Computed values

We ran r2SCAN on CsFeHfS3 in P-1 and found that its hole mass (at 21° from [111]) is 3.8 m_e and its hole mass (at 5° from [1−1−1]) is 31 m_e.